Simulation summary

We ran HSE06 on r2SCAN geometries on BP (F-43m) with C on 1.56% of the P sites (6.7×10²⁰ cm⁻³) (periodic array of neutral dopants, at the undoped r2SCAN lattice, no spin-orbit coupling) (remark: this method missed its lab check) and found that its optical effective mass of the holes is 0.398 m_e and its unscreened plasma energy is 1.52 eV.
When the reaction Ru(PhEt)(chd)* + O* → Ru(chd)* + cyclo[C(CH2CH3)CH(O)CHCHCHCH]* on Ru(10-15) precovered with 5.9 O per nm² (1.69 nm² cell, PhEt: ethylbenzene, chd: 1,3-cyclohexadiene) is calculated with harmonic transition-state theory on r2SCAN+rVV10//rev-vdW-DF2 (remark: the same calculation in rev-vdW-DF2 missed its lab check on clean surfaces' barriers; a bond is so stretched that an adsorbate may be little more than its pieces; the layer rearranges into a higher form than its reference, and a lower one may exist; the search may have missed a lower arrangement of the layer; the barrier may be too low, as DFT didn't follow the whole path; only an estimate, as no saddle converged; may be too fast, as any rise to the separated fragments isn't counted), the log10 of the forward rate constant in s⁻¹ (200 °C, per site at unit coverages) is -1.9, the log10 of the forward rate constant in s⁻¹ (300 °C, per site at unit coverages) is 0.8 and the log10 of the forward rate constant in s⁻¹ (400 °C, per site at unit coverages) is 2.7.
We ran LAK on r2SCAN geometries on an O atom (bonded to 1 Ga and 2 Zn; 3.47 Å from the defect) at an O vacancy (charge +2; the missing O was bonded to 1 Ga and 3 Zn; nearest metals Zn at 2.5 Å, Zn at 2.7 Å, Zn at 2.8 Å, Zn at 2.9 Å and Ga at 3.0 Å) in amorphous Ga-Zn-O with Ga:Zn = 1:2 (remark: such values missed their lab check; a learned potential made the glass; includes a lasting rearrangement of the glass) and found that its quadrupole coupling C_Q of ¹⁷O is 4.58 MHz.
We ran rev-vdW-DF2 on the reaction CCHCC* → CHC* + C2* on Ir(100) (remark: not checked against measurements) and found that its reaction energy (each species adsorbed separately) is 0.15 eV.
When the etch step (*N)2(*NH)GaBr → the surface without it + GaBr(g) (GaBr leaving; once the site has reacted with 1 HBr) on bare GaN(10-10) (0.99 nm² cell) is calculated with HSE06-D3(BJ)//r2SCAN+rVV10, the computed gap of the thin slab with its surface states (before the step) is 2.90 eV, the highest occupied level of the slab (before the step, relative to vacuum) is -6.81 eV, the lowest unoccupied level of the slab (before the step, relative to vacuum) is -3.91 eV, the computed gap of the thin slab with its surface states (after the step, with any gaseous product gone) is 1.06 eV, the highest occupied level of the slab (after the step, with any gaseous product gone, relative to vacuum) is -5.80 eV and the lowest unoccupied level of the slab (after the step, with any gaseous product gone, relative to vacuum) is -4.75 eV.
When an O atom (neighbours Zn at 1.94 Å (which has 4 O), Ga at 1.98 Å (6 O), Zn at 2.07 Å (5 O), Ga at 2.11 Å (5 O); 2.52 Å from the defect) at interstitial H (charge -1; as H on metal; nearest metals Ga at 1.6 Å, Zn at 2.1 Å, Ga at 2.9 Å, Zn at 3.0 Å and Zn at 3.3 Å) in amorphous Ga-Zn-O with Ga:Zn = 1:1 is calculated with r²SCAN (remark: not checked against measurements; a learned potential made the glass; usually not the lowest form at this charge; without the cell's charged background, about 0.2 eV higher per unit of positive charge; with the core hole its sign may differ), the initial-state O 1s binding-energy shift (relative to its element's mean in the defect-free film) is -0.65 eV and the initial-state O 1s binding-energy shift (relative to the same atom without the defect) is -0.64 eV.
We ran r²SCAN on an extra Re atom in amorphous TaB2 (relaxed from the largest voids, mean over sites) (remark: not checked against measurements; a learned potential made the glass; the glass settled further at some sites) and found that its solution energy (against bulk Re) is 0.25 eV.
When one CO molecule in amorphous As2Se3 (at one cell's bottleneck, centred 2.23 Å from the nearest atom of the undisturbed glass, closest contact C to Se 3.00 Å) is calculated with r2SCAN+rVV10 (remark: a learned potential made the glass; a lower path may be missing), the length of the hop over the barrier is 3.1 Å, the largest net move of an atom of the glass in the hop over the barrier is 0.9 Å, the barrier of that single hop from its shallower side (at coarser settings) is 0.07 eV and the barrier of that single hop from its deeper side (at coarser settings) is 0.25 eV.
We ran DD-PBE0 on HSE06 geometries on substitutional manganese on the silicon site (Mn_Si) in 3C-CSi (3C polytype, charge 0, spin 3/2, about Cs symmetry, nucleus: Si with 4 C at 1.88 to 1.89 Å, 3.09 Å from the atom with the most spin, mean of 2 alike, the higher in isotropic coupling's size of 2 such) (remark: the isotropic part lacks core polarization) and found that its isotropic ²⁹Si hyperfine coupling a is -11.6 MHz and its axial ²⁹Si hyperfine coupling b (A∥ = a + 2b) is -0.83 MHz.
We ran HSE06 on V_O–S complex near the a-SiO2/a-InGaZnO4 interface (depth in a-InGaZnO4 = 6.4 Å, relative to interface 1) (remark: one site in one model; one charge is only metastable; the glass itself may hold the carrier; includes a wider rearrangement of the stack; an unsure charge correction; this method missed its lab check) and found that its transition level above valence band of amorphous InGaZnO4 (+4/+3) is 3.27 eV.
We ran r2SCAN+rVV10 on Ni/Co(0001) (single adatom, B step, triangular microfacet) and found that its energy at the step's foot relative to the terrace is -0.751 eV.
When a van der Waals bilayer of MoSSe in AbA BcB registry with the S sides of its two S-Mo-Se layers facing each other (anion sites in capitals, lowest plane first, at a biaxial strain of -4%) is calculated with rev-vdW-DF2 (remark: not checked against measurements), the electrostatic potential step (vacuum above minus below) is -63.4 mV, the interlayer shear mode of rigid layers is 19.5 cm-1, the interlayer breathing mode of rigid layers is 32.4 cm-1, the splitting of the top two valence bands at K is 64 meV and the mean electrostatic potential at the upper layer's atoms minus the lower's is -60.9 mV.
When the aluminum-zinc pair (Al_Si–Zn_Si) in Si (most stable geometry for each charge state) is calculated with r²SCAN, the lowest principal value of the elastic dipole (positive if it expands the crystal) (charge -1, Fermi level at the valence band top) is -5.5 eV, the middle principal value of the elastic dipole (positive if it expands the crystal) (charge -1, Fermi level at the valence band top) is 8.9 eV and the highest principal value of the elastic dipole (positive if it expands the crystal) (charge -1, Fermi level at the valence band top) is 8.9 eV.
We ran r²SCAN on interstitial S in ScAl in Pm-3m (most stable site, S next to 2 Al and 4 Sc) (remark: rough, from a coarse k-mesh) and found that its relaxation volume is 24.9 Å³.
When a surface Ga atom (bonded to 2 As, and to 2 F of the adsorbate; 0.5 Å below the adsorbate-free surface's top heavy atom) beside reacted ClF3 (split into Cl (on As), F (on As) and 2 × F (on Ga)) on bare GaAs(110) (coverage 0.74 per nm²) is calculated with r2SCAN ΔSCF on r2SCAN+rVV10 geometries (remark: its lab check passed, but had no case like this; its calibration, in a metal, may not carry over; other products may be lower), the core-level Ga 2p3/2 binding energy (from the vacuum level of the adsorbate-free surface, calibrated to one measured line) is 1122.25 eV.
We ran binary-encounter-Bethe (BEB) theory on G0W0 levels//ωB97X-D3(BJ) on gaseous Co(CO)(NO)(py) (name: carbonyl(nitrosyl)(pyridine)cobalt) (remark: not checked against measurements; spin-contaminated) and found that its electron-impact ionization rate coefficient (Maxwellian electrons, kT = 2 eV) is 1.1e-15 m³/s, its electron-impact ionization rate coefficient (Maxwellian electrons, kT = 3 eV) is 6.2e-15 m³/s, its electron-impact ionization rate coefficient (Maxwellian electrons, kT = 5 eV) is 3.3e-14 m³/s and its electron-impact ionization rate coefficient (Maxwellian electrons, kT = 10 eV) is 1.6e-13 m³/s.
When an O atom (bonded to 2 In, 1 Ga and 1 Zn; 2.53 Å from the defect) at interstitial H (charge +1; as a hydroxyl; nearest metals In at 2.5 Å, In at 2.6 Å, Ga at 2.6 Å, Zn at 2.7 Å and In at 2.7 Å) in amorphous In-Ga-Zn-O (In:Ga:Zn = 2:1:3) is calculated with LAK on r2SCAN geometries (remark: such values missed their lab check; a learned potential made the glass), the quadrupole coupling C_Q of ¹⁷O is 2.35 MHz.
We ran ωB97M-V/SMD//B3LYP-D4 on the Ge(SiH3)3-SiH3 + OH⁻ + N(CH3)4⁺ reaction (aqueous, Ge-Si cleavage, SiGe cluster model) (direct reaction with 1 M pre-associated etchant without forming an adduct, 3 extra explicit solvent waters) (remark: this method missed its lab check) and found that its Gibbs energy of the reactant complex relative to the separated reactants (25 °C) is 27.4 kJ/mol, its Gibbs energy of the intermediate relative to the separated reactants (with the bond broken and a new group on the center, 25 °C) is 113.7 kJ/mol, its Gibbs energy of the second transition state relative to the separated reactants (H transfer, 25 °C) is 127.5 kJ/mol and its Gibbs energy of the product complex relative to the separated reactants (25 °C) is 31.8 kJ/mol.
When an O atom (bonded to 2 In and 2 Zn at 2.00 to 2.17 Å) in amorphous In-Zn-O with In:Zn = 1:1 (undefected host, quenched structure no. 7) is calculated with r²SCAN (remark: such values missed their lab check; a learned potential made the glass), the quadrupole coupling C_Q of ¹⁷O is -2.48 MHz and the field-gradient asymmetry η is 0.77.
We ran r²SCAN on a Zn atom (bonded to 3 O and 1 H; to 4 O without the defect; 1.90 Å from the defect) at an O vacancy holding two H (charge 0; as two H on metals; the missing O was bonded to 1 In and 3 Zn; nearest metals Zn at 1.8 Å, In at 1.9 Å, Zn at 2.0 Å, Zn at 3.2 Å and Zn at 3.2 Å) in low-density amorphous InGaZnO4 (4.75 g/cm³) (remark: such values missed their lab check; a learned potential made the glass; includes a lasting rearrangement of the glass) and found that its quadrupole coupling C_Q of ⁶⁷Zn is -41.2 MHz and its field-gradient asymmetry η is 0.61.
When Br adsorbed on clean Pd(111), coverage 3.8 nm⁻² (lateral cell area of 0.79 nm²) is calculated with r2SCAN+rVV10 (remark: its electronic state is in doubt; r2SCAN+rVV10's magnetism here may be an artefact), the mean Bader charge (added Br bonded to 3 Pd, in an fcc hollow) is -0.28 e and the mean Br-Pd bond length (added Br bonded to 3 Pd, in an fcc hollow) is 2.559 Å.
We ran r2SCAN+rVV10 on the reaction Ti-O + NH3 → Ti-NH2 + H-O of one molecule with one Ti-O bond in amorphous-phase TiSi2O6 (post-reaction structure for a 1.79 Å scissile bond chosen as representative, where the attacked titanium had 5 O ligands and the leaving oxygen bound 2 Ti at 120° to the bond) (remark: a learned potential made the glass; other bonds change too; the attacked bond doesn't fully break) and found that its distance from the attacked Ti to the leaving O is 2.07 Å, its distance from the attacked Ti to the molecule's N is 2.04 Å, its distance from the molecule's N to the transferred H is 3.24 Å and its distance from the leaving O to the transferred H is 0.97 Å.
When Cr on Si's site in Si2N2O in Cmc21 (charge +1, spin 1/2, about C1 symmetry, nucleus: Si with 1 O at 1.61 Å and 3 N at 1.70 to 1.77 Å, 3.0 Å from the atom with the most spin) is calculated with PBEsol on HSE06 geometries (remark: the isotropic part lacks core polarization), the isotropic ²⁹Si hyperfine coupling a is -30.5 MHz and the axial ²⁹Si hyperfine coupling b (A∥ = a + 2b) is -2.44 MHz.
We ran PBEsol ΔSCF on HSE06 geometries on an O atom (bonded to 2 Zr at 2.11 to 2.24 Å and 2 Hf at 2.15 to 2.17 Å; 2.5 Å from the defect's centre; 5.2 Å into the orthorhombic Hf0.5Zr0.5O2 from the interface) at an O vacancy (charge -2; 4.5 Å into the orthorhombic Hf0.5Zr0.5O2 from the interface) in a stack of o-phase Hf0.5Zr0.5O2(100) on an amorphous SiO2 layer (remark: atoms' shifts narrowly missed their lab check; one small model of the interface; the alloy is an ordered stand-in) and found that its core-level O 1s binding-energy shift (relative to the same atom without the defect) is -0.16 eV, its initial-state part of the O 1s shift (relative to the same atom without the defect) is -0.08 eV and its final-state (screening) part of the O 1s shift (relative to the same atom without the defect) is -0.08 eV.
When an isolated Ir atom dissolved in sp²-bonded a-BN (averaged over the lowest-energy site in each cell) is calculated with PBEsol on r2SCAN geometries (remark: not checked against measurements; the glass is a bond-switching model; the guest binds to a flaw of the glass in some cells; an electronic state is unsure), the transition level above valence band (+2/+1) is 0.05 eV.
We ran r²SCAN on a Ga atom (with a share of the trapped electrons; neighbours O at 1.79, 1.91 and 2.03 Å; nearest metal Ga at 2.43 Å; 1.8 Å from the defect) at an O vacancy (charge 0; the missing O was bonded to 1 In and 2 Ga; nearest metals Ga at 1.3 Å, Ga at 1.8 Å, In at 2.4 Å, Ga at 3.3 Å and Ga at 3.6 Å) in amorphous In-Ga oxide (In:Ga = 1:5) (remark: a learned potential made the glass) and found that its gain of s electrons in the atom's sphere (relative to the same atom without the defect) is 0.11.
We ran r²SCAN on Hf on Y's site next to N on O's site in cubic Y2O3 in Ia-3 (in its lowest form at each charge) (remark: the supercell may bias an open shell's anisotropy; not checked against measurements) and found that its slope of the formation energy with tensile biaxial strain in the (001) plane (charge +1, Fermi level at the valence band top, minimum over orientations) is 47 meV/%, its slope of the formation energy with tensile biaxial strain in the (001) plane (charge +1, Fermi level at the valence band top, maximum over orientations) is 54 meV/%, its slope of the formation energy with tensile strain under uniaxial stress along [110] (charge +1, Fermi level at the valence band top, minimum over orientations) is 0 meV/% and its slope of the formation energy with tensile strain under uniaxial stress along [110] (charge +1, Fermi level at the valence band top, maximum over orientations) is 37 meV/%.
When Li on Zn's site next to interstitial Li in wurtzite ZnO in P63mc (charge 0, atom: Li with 3 O at 1.81 to 1.96 Å, 1 Li at 2.07 Å and 4 Zn at 2.58 to 2.67 Å, part of the defect) is calculated with r²SCAN, the Bader charge of Li (ground state) is 0.84 e.
When a surface Ta atom (bonded to 4 N, and to N of the adsorbate; 0.5 Å below the adsorbate-free surface's top heavy atom) beside intact adsorbed W(NtBu)2(NMe2)2 on uncovered, distorted (100) face of TaN in its cubic phase (areal coverage of 0.65 per square nanometer) is calculated with r2SCAN ΔSCF on r2SCAN+rVV10 geometries (remark: its lab check passed, but had no case like this; the thin slab distorts; the surface is metastable, as it has a lower form; the slab is probably too thin, so it may be 0.4 eV off; its calibration, in a metal, may not carry over; at best metastable, as a reacted form is lower; a bond of the surface opens), the core-level Ta 4f7/2 binding energy (from the Fermi level, calibrated to one measured line) is 23.49 eV.
We ran RPBE//rev-vdW-DF2 on the bond-breaking step that turns adsorbed Al(CH3)2Cl into adsorbed Al(CH3)2 plus chlorine adatom on Al/Ru-terminated RuAl(110) (remark: this method puts whole depositions too far uphill) and found that its reaction energy (each species adsorbed separately) is -0.02 eV.
When the lanthanum-hydrogen pair (La_Zr–H_i) in HfO4Zr in Pc, monoclinic (polar orthorhombic phase, Hf and Zr in alternate (001) planes, charge +1, spin 1/2, about C1 symmetry, nucleus: La with 8 O at 2.30 to 2.91 Å and 1 H at 2.92 Å, part of the defect, 2.31 Å from the atom with the most spin) is calculated with r2SCAN on HSE06 geometries (remark: a lower, rearranged state exists; the isotropic part lacks core polarization), the isotropic ¹³⁹La hyperfine coupling a is 138 MHz and the axial ¹³⁹La hyperfine coupling b (A∥ = a + 2b) is 52.0 MHz.
We ran r²SCAN on the hafnium-nitrogen pair (Hf_Al–N_O) in theta-Al2O3 in C2/m, monoclinic (most stable geometry for each charge state) (remark: not checked against measurements) and found that its lowest principal value of the elastic dipole (positive if it expands the crystal) (charge -2, Fermi level at the valence band top) is 16.6 eV, its middle principal value of the elastic dipole (positive if it expands the crystal) (charge -2, Fermi level at the valence band top) is 21.1 eV and its highest principal value of the elastic dipole (positive if it expands the crystal) (charge -2, Fermi level at the valence band top) is 23.7 eV.